Calculated properties

compound, symmetry, method, real permittivity ε′ at 633 nm, "optical dielectric constant (imaginary part, 633 nm)"
In6GaSn, P-1, r²SCAN, -37, 28